At the HSE06 level, CsK3H4S2Se2 [P1, No. 1] (remark: doubtful: it includes the strain energy of another functional's geometry) shows an energy of mixing from Cs2H2SSe and K2H2SSe in the P-1 structure of 13.35 meV/atom.